According to a learned potential, a-La-Si-Ta-O (cation ratio La:Si:Ta = 50:37:13) has a density (d) of 5.307 g cm⁻³, a number density of 67.94 atoms/nm³ and an average cation CN of 5.984.
At the a learned potential level, a-Al-Y-Si-Ta-O (cation ratio Al:Y:Si:Ta = 40.5:36:13.5:10) shows a density (d) of 4.385 g cm⁻³, a number density of 77.00 atoms/nm³ and an average cation CN of 5.279.
According to r2SCAN+rVV10, amorphous Si67B19Al14 oxynitride with 60% N (remark: a learned potential made the glass) has a mass per unit volume of 2.667 g cm⁻³, a modulus of elasticity of 159 GPa, a mean coordination of the cations of 3.84, a mean bond length ⟨d⟩ of 1.687 Å and a ΔEf of -1.71 eV atom⁻¹.
According to r2SCAN+rVV10, amorphous gallium-germanium-arsenic-selenium (9 at.% Ga, 36 at.% Ge, 6 at.% As and 49 at.% Se) (remark: a learned potential made the glass) has a mass per unit volume of 4.776 g cm⁻³, a modulus of elasticity of 32.0 GPa, an average CN of 3.01, a mean bond length ⟨d⟩ of 2.467 Å and a ΔEf of -0.207 eV atom⁻¹.
According to DFT-r2SCAN, amorphous cobalt-iron-boron alloy (69 at.% Co, 10 at.% Fe and 21 at.% B) (remark: a learned potential made the glass) has a mass per unit volume of 8.224 g cm⁻³, an average CN of 12.2, a mean bond length ⟨d⟩ of 2.404 Å and a ΔEf of 0.0180 eV atom⁻¹.
According to DFT-r2SCAN, amorphous Co2Fe2Y alloy (remark: a learned potential made the glass) has a mass per unit volume of 6.911 g cm⁻³, an average CN of 12.2, a mean bond length ⟨d⟩ of 2.764 Å and a ΔEf of 0.0377 eV atom⁻¹.
According to r2SCAN+rVV10, amorphous Al57Si43 oxynitride with 28% N (remark: a learned potential made the glass) has a mass per unit volume of 2.930 g cm⁻³, a modulus of elasticity of 157 GPa, a mean coordination of the cations of 4.19, a mean bond length ⟨d⟩ of 1.763 Å and a ΔEf of -2.50 eV atom⁻¹.
At the r2SCAN+rVV10 level, amorphous Zn77Ge23 oxide (remark: a learned potential made the glass) shows a mass per unit volume of 5.264 g cm⁻³, a modulus of elasticity of 83.8 GPa, a mean coordination of the cations of 4.24, a mean bond length ⟨d⟩ of 1.936 Å and a ΔEf of -1.63 eV atom⁻¹.